Within r2SCAN shifted to the HSE06 gap, NbN (I41md) is found to have a long-wavelength index of refraction of 4.43, a high-frequency relative permittivity of 19.6, a n(589 nm) of 5.87, a long-wavelength refractive-index anisotropy of 0.216, a birefringence at 589 nm of 0.319 and a lowest photon energy with direct absorption coefficient α_dir ≥ 1 μm⁻¹ of 1.20 eV.

Within r2SCAN shifted to the HSE06 gap, In5S5Br (#31) is found to have a long-wavelength index of refraction of 2.68, a high-frequency relative permittivity of 7.17, a n(589 nm) of 2.97, a long-wavelength refractive-index anisotropy of 0.094, a birefringence at 589 nm of 0.168 and a lowest photon energy with direct absorption coefficient α_dir ≥ 1 μm⁻¹ of 1.94 eV.